DFT results

At the r2SCAN+rVV10 level, Sr2MgI6 (space group C2/m) shows an E$_{exfol}$ of 9.5 meV Å⁻², an exfoliation energy of 56 meV/atom, an exfoliation energy E$_{exf}$ referenced to a more stable stacking sequence of 10.0 meV Å⁻² and an IE (monolayer) of 7.01 eV.
At the r²SCAN level, the (0001) surface plane of ScRh$_{3}$Si$_{7}$ (scandium rhodium silicide) (space group R$\bar{3}$c, No. 167) (outermost layer a half layer of Sc, subsurface 3 Si) shows an E$_{vac}$ − E$_{F}$ of 4.38 eV.
At the r²SCAN level, Sr$_{3}$BiO$_{6}$ (strontium bismuth oxide) (space group R$\bar{3}$, No. 148) shows a shortest Bi–O bond length of 2.11 Å and a shortest Sr–O bond length of 2.46 Å.
At the CCSD(T) embedded in RPA+ level, interstitial tungsten diffusion in diamond-cubic Si (q = +1, unpaired electrons: 1) (remark: If the spin changes on the way, to 3 unpaired electrons, the barrier in r2SCAN could be as low as 2.05 eV; If the spin changes on the way, to 3 unpaired electrons, the barrier in HSE06 could be as low as 1.92 eV) shows a migration energy E$_{m}$ for 3D transport of 2.37 eV.
At the r2SCAN with HSE06 band edges level, fluorine substituting for oxygen in triclinic Mg$_{2}$O$_{7}$V$_{2}$ (2i position, fractional coordinates 0.13, 0.46, 0.79) shows a full width at half maximum of the emission band at 300 K for hole capture at charge 0 of 0.70 eV.
At the HSE level, antisite indium on the calcium sublattice in CaIn$_{2}$O$_{4}$ (calcium indium oxide) (space group Fd$\bar{3}$m, No. 227) (remark: further charges may be stable) shows a (0/+) thermodynamic transition level above the valence band edge of 3.51 eV and a donor ionization energy (0/+) of 0.05 eV.
At the r2SCAN with HSE06 band edges level, aluminum substituting for magnesium in double perovskite Ca$_{2}$MgO$_{6}$W (remark: further charges may be stable) shows a full width at half maximum of the emission band at 300 K for hole capture at charge 0 of 0.68 eV.
According to HSE, the (100) surface of YMn2O5 (space group Pbam) (ending in 2 O over Y, from the bulk band edges) has an electron affinity of 3.33 eV.
According to r2SCAN with HSE06 band edges, a missing magnesium atom in CaMgO$_{7}$P$_{2}$ (space group P$\bar{1}$, No. 2) (under the most favorable growth conditions for the defect) has a ΔH$_{f}$ (E$_{F}$ = E$_{VBM}$ + E$_{g}$/2) of -0.12 eV.
At the r2SCAN+rVV10 with HSE06 band edges level, bromine substituting for selenium in Y$_{2}$Se$_{3}$ (yttrium selenide) (space group Fddd, No. 70) (16e site at (0.37, 0.12, 0.12), most favorable growth conditions for the defect) shows an E$_{form}$ at the VBM (q = +1) of -1.61 eV and an E$_{form}$ at the VBM (q = 0) of 0.43 eV.
According to r²SCAN, Pm and Th on each other's sites in PmTh2Pd (space group Cmcm) (charge: 0) has an energy cost of swapping two nearby atoms of 0.02 eV.
At the r2SCAN+rVV10 level, the (010) surface of La3BiSe6 (space group Cmc21) (ending in 3 Se over Bi) shows a calculated band gap at the surface of 1.35 eV.